Simulation summary

When oxygen replacing carbon (next to 2 Hf and 4 Ti) in HfTiC₂ (P4/mmm) (1 out of 16) is calculated with PBEsol, the substitution energy E_sub is -4.5 eV. When the (101) surface of WMoSi4 (P4/mmm) (11.9 Å film) is calculated with PBEsol, the WF is 5.1 eV. When indium replacing aluminum in Al₂SbAs (P4̄m2) (1 out of 16) is calculated with HSE06@PBE, the calculated largest gap near EF is 1.281 eV and the calculated ε(lowest unoccupied) − ε(highest occupied) is 1.281 eV. We ran SCAN on Li₂PdAl (F4̄3m) (remark: doubtful) and found that its electronic DOS in a window of about ±0.4 eV centered on the Fermi energy is 0.360 states/eV per atom. When boron replacing nitrogen (site 1 of 3) in Hf₄N₃ (R3m) (with 16.7% boron) is calculated with PBEsol, the cell length a is 3.204 Å, the cell length c is 31.54 Å, the mean distance between the dopant and its 6 nearest neighbours is 2.299 Å and the relative variation of the volume per atom is 2.880 %. When IrCu (R-3m) is calculated with PET-OMAD-S (machine-learned potential), the heat of formation is 0.1 eV/atom. When the B1 HfN (001) surface (6.8 Å slab) is calculated with r2SCAN, the electronic DOS in a window of about ±0.2 eV centered on the Fermi energy is 0.308 states/eV per atom. When the neutral silicon vacancy in SnSiO₄ (P4̄2₁m) (24-site supercell, all Δμ = 0 relative to the elemental phases) is calculated with SevenNet-l3i5 (machine-learned potential), the defect formation enthalpy ΔHf is 12.9 eV. When L12 Pd₃Au (Pm3̄m) is calculated with PET-OMat-S (machine-learned potential), the θD from the mean sound velocity is 224.8 K. When the Ca₂N (112̄0) surface (R3̄m) (7.1 Å slab) is calculated with PET-OMAD-S (machine-learned potential), the specific surface energy is 0.7 J/m2. We ran PBE+D3(BJ) on a sheet of Bi2InSbTe6 (Pm) (1 layer) and found that its heat of formation is -0.1 eV/atom. We ran r2SCAN+rVV10 on Ga substituting for Si (site 1 of 2) in SnSi4Ge5 (I-4m2) (1 in 12) (remark: doubtful: it includes the strain energy of another functional's geometry) and found that its substitution energy E_sub is 0.0 eV. When rock salt GaN (Fm3̄m) is calculated with PBEsol, the cell length a is 4.223 Å, the mass per unit volume is 7.386 g/cm³, the average nearest-neighbor distance is 2.111 Å and the average nearest-neighbor distance around Ga (CN = 6) is 2.111 Å. When GaN (hexagonal, P63mc) is measured, the density is 6.1 g/cm³ (293 K). We ran PBEsol on the TaMn₂Al (110) surface (Fm3̄m) (4.2 Å slab) and found that its calculated bandgap is 0.0 eV. We ran PBE+D3(BJ) on ZrMoS₄ (Cm) and found that its electronic DOS in a window of about ±0.2 eV centered on the Fermi energy is 0.558 states/eV per atom. When Fe₂CoNi (I4̄m2) is calculated with MACE-MPA-0 (machine-learned potential), the shear modulus (VRH average) is 40.63 GPa, the isotropic Young's modulus in the Voigt–Reuss–Hill (VRH) scheme is 112.9 GPa, the C11 is 186.2 GPa, the C12 is 185.6 GPa, the C13 is 136.9 GPa and the C33 is 234.4 GPa. We ran RPBE+D3 on a 2D slab of BiSbSe₃ (R3m) (1L) (remark: doubtful) and found that its VBM depth below vacuum is 5.6 eV. We ran PBE on Rh₂SbSe₈ (P1̄) and found that its heat of formation is -0.2 eV/atom. When a neutral Si vacancy (site 1 of 9) in Si3C (P3m1) (36-atom cell, C-rich) is calculated with r2SCAN, the defect formation enthalpy ΔHf is 0.2 eV. We ran PBEsol on a (112̄0)-oriented slab of TaN (thickness: approx. 7 Å) and found that its WF is 4.5 eV. We ran PBE on the neutral arsenic vacancy (next to 4 Al) in GaAl₃As₄ (Amm2) (32 atoms per supercell) (remark: doubtful) and found that its total spin moment ms of the cell is 0.445 μ_B and its highest spin magnetic moment among all atomic sites is 0.151 μ_B. When a neutral C vacancy in SnSi3C4 (P-43m) (32-atom cell) is calculated with PBE, the average outward breathing displacement of the defect's nearest neighbours is -0.025 Å and the largest displacement of a host atom is 0.507 Å. We ran rev-vdW-DF2 on a 2D slab of ScHO₂ (Cmc2₁) (N = 2 layers) and found that its VBM depth below vacuum is 5.5 eV. When MoSe₂ (P6₃/mmc) (-2% biaxial strain in the (0001) plane) is calculated with vdW-DF2, the calculated largest gap near EF is 0.857 eV and the calculated ε(lowest unoccupied) − ε(highest occupied) is 0.857 eV. In the lab, MoSe2 (P63/mmc) shows a band gap of 1.1 eV (n-type). When the Nb₂W₃ (110) surface (C2/m) (12.8 Å slab) is calculated with PBEsol, the calculated bandgap is 0.0 eV. When Ga2Al2NSb3 (P-4m2) is calculated with PET-OMAD-S (machine-learned potential), the V/N is 23 Å³/atom. When a sheet of CrSiTe3 (R-3) (2 layers) is calculated with PBE+D3(BJ), the orientationally averaged effective hole mass (harmonic average) is 0.289 m0 and the highest spin magnetic moment among all atomic sites is 3.026 μ_B. We ran PBEsol on the δ-CsPbI₃ (010) surface (7.1 Å slab) and found that its specific surface energy is 0.2 J/m2. When the neutral carbon self-interstitial in Si₄Ge₃C (P4̄3m) (32-site supercell, all Δμ = 0 relative to the elemental phases) is calculated with PW91 (remark: doubtful: it includes the strain energy of another functional's geometry), the defect formation enthalpy ΔHf is 2.0 eV. When the neutral tin vacancy (site 1 of 3) in SnC (P6₃mc) (36-atom host supercell, Sn-rich regime) is calculated with LDA (remark: doubtful: it includes the strain energy of another functional's geometry), the defect formation enthalpy ΔHf is 6.5 eV. When FeNi₂LiAl₂ (Pm) is calculated with PBE, the V/N is 12 Å³/atom. We ran PBE+D3(BJ) on Cd2HgCl6 (C2/m) and found that its calculated bandgap is 2.5 eV.